First-principles data

* Sb5 Se1 Y6 (C2/m), (010) slab, 6.4 Å film: r²SCAN+SOC (remark: doubtful: it includes the strain energy of another functional's geometry) γ_surf 1.2 J/m²
* Nb5 Ru1 (P4/mmm), (110) slab, 4.5 Å film: DFT-PBEsol γ_surf 2.5 J/m²
* Ca2 O7 Ta2 (C2/m), (110) slab, 5.4 Å film: DFT-HSE06 γ_surf 0.8 J/m²
* F3 Hg1 Na1 (R3c), (11-20) slab, 5.9 Å film: PET-MAD-S 1.6 (machine-learned potential) γ_surf 0.3 J/m²
* AgGaTe2 (P21/c), (100) surface, 7.6 Å film: DFT-r2SCAN γ_surf 0.1 J/m²
* Pd2 Si1 Y1 (P6_3/mmc), (11-20) slab, 10.6 Å film: PET-MAD-S 1.6 (machine-learned potential) γ_surf 1.6 J/m²
* Nb5 Pt1 Ru6 (Immm), (001) slab, 19.0 Å film: DFT-r2SCAN γ_surf 2.6 J/m²
* As2 Co1 Rh1 Sr1 (I-4m2), (100) slab, 7.8 Å film: HSE12 (remark: doubtful: it includes the strain energy of another functional's geometry) γ_surf 0.9 J/m²
* La1 Mg1 Pt1 (P4/nmm), (100) slab, 10.5 Å film: DFT-HSE06 (remark: doubtful: it includes the strain energy of another functional's geometry) γ_surf 0.9 J/m²
* Bi2 La3 Te1 (Immm), (010) slab, 9.8 Å film: PET-OMAD-S (machine-learned potential) γ_surf 0.4 J/m²
* Pb2 S1 Te1 (R3m), (11-20) slab, 6.4 Å film: HISS (remark: doubtful: it includes the strain energy of another functional's geometry) γ_surf 0.3 J/m²
* Co2 Ni3 Pd2 (R3m), (11-20) slab, 6.4 Å film: MACE-MPA-0 (machine-learned potential) γ_surf 1.9 J/m²